Computed values

## C11H20Cl2GeN2 (space group Cc)
r²SCAN+rVV10 results
⟨V_Bader⟩(N): 10.6 Å^3
⟨V_Bader⟩(H): 6.5 Å^3
⟨V_Bader⟩(Ge): 23.3 Å^3
⟨V_Bader⟩(C): 9.2 Å^3
⟨V_Bader⟩(Cl): 33.0 Å^3

## Ca2RhIrO6 (space group C2/m)
r²SCAN results
average Bader charge of Ca: 1.59 e
average Bader charge of Rh: 1.48 e
average Bader charge of Ir: 1.80 e
average Bader charge of O: -1.08 e